First-principles data

Q: What does r2SCAN meta-GGA give for the (100) surface of GaAl4Sb5 in Imm2 (8.7 Å film)?
A: The electron affinity χ is 4.05 eV.

Task: estimate the HSE06@PBE result for the (1 0 0) facet of SnGeO4 in Cmmm (6.5 Å slab).
Answer: electron affinity χ 6.84 eV

Task: estimate the PBE+U result for the (11-20) facet of ZnMgSSe in P3m1 (10.1 Å slab).
Answer: electron affinity χ 3.52 eV

Task: estimate the DFT (PBE) result for the (10-10) surface of KAlMo2O8 in P-3m1 (4.9 Å film).
Answer: electron affinity χ 5.86 eV

Task: estimate the DFT-LDA result for a 2D sheet of MoSSe in P6_3mc (layer count 1) (remark: doubtful).
Answer: electron affinity χ 4.50 eV

Task: estimate the HSE06@PBE result for the (11-20) surface of Ga2O3 in R-3 (7.6 Å film).
Answer: electron affinity χ 5.48 eV
As measured, Ga2O3 (C2/m) has an electron affinity of 4 eV.

Q: What does r2SCAN meta-GGA give for a sheet of MoWSe4?
A: The electron affinity χ is 3.72 eV.

Q: What does PBE+D3 give for a (110)-oriented slab of boron phosphide (~8 Å thick, outermost P replaced by As)?
A: The electron affinity χ is 4.81 eV.